We ran PBEsol ΔSCF on r2SCAN+rVV10 geometries on a surface O atom (bonded to Si, and to Co of the adsorbate; 0.3 Å below the adsorbate-free surface's top heavy atom) beside the adsorbed product of the step O-Co(C5H5)* + H2S → O-Co(SH)* + CpH (earlier: CoCp2 binds at O-H and loses Cp as CpH) on silanol-terminated SiO2 (α-cristobalite, (101) face) with 4.9 single ≡Si–OH sites per nm² (θ = 0.61 nm⁻²) (remark: its lab check passed, but had no case like this; the product may have lower forms) and found that its core-level O 1s binding energy (from the vacuum level of the adsorbate-free surface, calibrated to one measured line) is 536.14 eV and its core-level O 1s binding-energy shift (relative to the substrate's own line) is -1.80 eV.

We ran HSE06 on an interstitial H atom close to the interface between SiO2 and Si(001) (model no. 2) (0.1 Å deep on the Si side of interface 1, 2 Si bonds for q = +1, 1 Si bonds for q = -1, EF = E_VBM(Si), μ from H2 molecules) (remark: one site in one model; includes a wider rearrangement of the stack; its rebonding leaves an atom further out short of a bond; not checked against measurements) and found that its formation energy (charge 0) is 1.31 eV and its formation energy (charge -1) is 1.98 eV.

When a fluorine–titanium defect pair (F_O–Ti_Hf) in HfO2 (Pca2_1, orthorhombic) (charge +2, spin 1/2, on the O site with 3 Hf at a mean 2.10 Å, about C1 symmetry, nucleus: O with 3 Hf at 2.01 to 2.20 Å, 4.98 Å from the atom with the most spin) is calculated with r2SCAN on HSE06 geometries (remark: the electron may be partly the host's own), the quadrupole coupling eQVzz/h of ¹⁷O is 1.63 MHz and the net spin on the atom (in its Voronoi cell) is 0.022 electrons.

When polar o-phase ZrO2 (Pca2_1) doped with Sr on 3.12% of cation sites, with 1.56% of the O sites vacant for charge compensation and a further 1.56% vacant uncompensated (at zero stress, single quasirandom Zr31SrO62 supercell without domain walls, tensor axes: 1 long axis, 3 along P (P = 0 in fluorite)) is calculated with HSE06 (remark: not checked against measurements), the piezoelectric constant d33 is -1.9 pm/V, the piezoelectric constant d31 is -3.1 pm/V, the piezoelectric constant d32 is -2.8 pm/V, the piezoelectric constant d15 is -3.5 pm/V, the piezoelectric constant d24 is 7.3 pm/V and the piezoelectric constant d33,f of a clamped film (along c) is -3.62 pm/V.